1. VS (No. 63): r²SCAN+D4 average discharge voltage to a 0.05 V cutoff vs. Li metal 0.93 V, capacity for lithium uptake on discharge to 0.05 V 646 mAh/g, volume change on Li uptake down to 0.05 V 89 %
2. UCrS3 (No. 62): r2SCAN meta-GGA average discharge voltage to a 0.05 V cutoff vs. Li metal 1.01 V, capacity for lithium uptake on discharge to 0.05 V 416 mAh/g, volume change on Li uptake down to 0.05 V 72 %
3. fergusonite NbYO4 (No. 15): r2SCAN meta-GGA average discharge voltage to a 0.05 V cutoff vs. Li metal 0.76 V, capacity for lithium uptake on discharge to 0.05 V 545 mAh/g, volume change on Li uptake down to 0.05 V 56 %
4. TiUO5 (No. 28): r²SCAN+rVV10 average discharge voltage to a 0.05 V cutoff vs. Li metal 0.74 V, capacity for lithium uptake on discharge to 0.05 V 708 mAh/g, volume change on Li uptake down to 0.05 V 62 %
5. Lu2LiNaO4 (No. 51), metal: Li, role: anode: r2SCAN meta-GGA average discharge voltage to a 0.05 V cutoff vs. Li metal 0.48 V, capacity for lithium uptake on discharge to 0.05 V 60 mAh/g, volume change on Li uptake down to 0.05 V 33 %
6. MoLi3Cl6 (No. 8), metal: Li, role: anode: r²SCAN+D4 average discharge voltage to a 0.05 V cutoff vs. Li metal 2.56 V, capacity for lithium uptake on discharge to 0.05 V 244 mAh/g, volume change on Li uptake down to 0.05 V 6 %
7. CrThS3 (Pnma): r2SCAN meta-GGA average discharge voltage to a 0.05 V cutoff vs. Li metal 0.80 V, capacity for lithium uptake on discharge to 0.05 V 423 mAh/g, volume change on Li uptake down to 0.05 V 75 %
8. Li4SbS2Br3 (No. 11), metal: Li, role: anode: r²SCAN+D4 average discharge voltage to a 0.05 V cutoff vs. Li metal 1.48 V, capacity for lithium uptake on discharge to 0.05 V 355 mAh/g, volume change on Li uptake down to 0.05 V 40 %